K$_{2}$SrPb [P6$_{3}$/mmc] by r2SCAN+rVV10 => volume per atom 44.2 Å³/atom
K$_{2}$O$_{2}$ [Cmce] by DFT-PBEsol => PBEsol (∂P/∂T)_V at 300 K 3.02 MPa/K
RaBa2Cl6 [Immm] by r2SCAN0 => net magnetization 0.00 μB per atom
Ba2RhIrN2 [C2/m] by r2SCAN+rVV10 => volume per atom 22.3 Å³/atom
AgNi(SeO$_{4}$)$_{2}$ [P$\bar{1}$] by DFT-r2SCAN => volume per atom 13.0 Å³/atom
BaSiAs$_{2}$ [I$\bar{4}$2d] by DFT-HSE06 => calculated minimum direct band gap 1.09 eV
Li$_{5}$Te$_{2}$Br [P3m1] by HSEsol => volume per atom 23.2 Å³/atom
Sc3Mn3Co10Ni2 [Cm] by DFT-r2SCAN => ΔH$_{f}$ -0.26 eV/atom